Calculated properties

Formula  Symmetry  System  Method  Formation enthalpy [eV]
Y3RuAl3Sn2  P-62m  neutral Sn vacancy, Sn-rich  r²SCAN  2.46